Computed values

Q: What does r2SCAN+rVV10 give for the etch step (*O)3SiF + CH3F(g) → (*O)2SiF2 + *OCH3 (CH3F breaking the Si-O back bond) on a-SiO2 with 4.1 F atoms/nm² (Si site with initial bond lengths Si-F 1.56 Å and Si-O 1.61, 1.62, 1.64 Å, breaking the 1.61 Å bond, 1.45 nm² cell) (remark: one patch of a glass that a learned potential made; one site of one small amorphous model; other bonds change too; the surface is metastable, as it has a lower form)?
A: The d(Si–F) of the new bond in the product is 1.58 angstrom and the d(O–C) of the new bond in the product is 1.43 angstrom.

Task: estimate the r2SCAN+rVV10 result for the etch step (*N)2SiF2 + CH3F(g) → (*N)SiF3 + *N(CH3) (CH3F breaking the Si-N back bond; once the site has reacted with 1 HF; the site also has a dative bond to *NH2) on β-Si3N4(0001) slab covered with 6.0 F/nm² and 6.0 NH/nm² (periodic slab with a lateral area of 1.50 nm²).
Answer: d(Si–F) of the new bond in the product 1.66 angstrom and d(N–C) of the new bond in the product 1.53 angstrom

Q: What does r2SCAN+rVV10 give for the etch step (*Si)3Si(OH) + HF(g) + HF(g) → (*Si)2SiF(OH) + *SiH + HF(g) (HF breaking the Si-Si back bond, with a second HF as the proton's relay) on OH-functionalized silicon (111) with a single Si-OH bond at each outermost atom (periodic slab with a lateral area of 1.15 nm²)?
A: The d(Si–F) of the new bond in the product is 1.63 angstrom and the d(Si–H) of the new bond in the product is 1.49 angstrom.